| Crystal | Case | Theory | Remark | Isotropic ⁶⁹Ga hyperfine coupling a [MHz] | Axial ⁶⁹Ga hyperfine coupling b (A∥ = a + 2b) [MHz] |
|---|---|---|---|---|---|
| α-gallium nitride | Pt-on-Ga substitution, charge +2, spin 1/2, about Cs symmetry, nucleus: Ga with 4 N at 1.92 to 1.97 Å, 3.29 Å from the atom with the most spin, mean of 2 alike | PBEsol on HSE06 geometries | rough, as it's sensitive to the k-mesh; the isotropic part lacks core polarization | 6.67 | 4.52 |